[transition-state theory on r²SCAN+rVV10] clean TiN(100), MoO2Cl2 adsorbed on a full inhibitor layer of 1,2-ethanedithiol (bound by ethanedithiol → C2H5S2* + ½ H2; 3.4 per nm²), less one molecule per cell,, 1.78 nm² supercell, gas pressure 10 Pa (remark: not checked against measurements; the reference layer relaxed to a lower form; with estimated vibrations): log10 of the equilibrium fractional coverage by the intact molecule, ignoring reactions (400 °C) = 0.0
[transition-state theory on optB88-vdW//r²SCAN+rVV10] bare Ru(0001), bis(ethylcyclopentadienyl)ruthenium adsorbed on a full inhibitor layer of chlorotrimethylsilane (bound by SiMe3Cl → SiC3H8Cl* + ½ H2; 2.5 per nm²), less one molecule per cell,, 1.57 nm² cell, gas at 10 Pa (remark: not checked against measurements; a better pose may have been missed; the inhibitors move aside, over an unknown barrier; with estimated vibrations): log10 of the equilibrium fractional coverage by the intact molecule, ignoring reactions (250 °C) = -5.6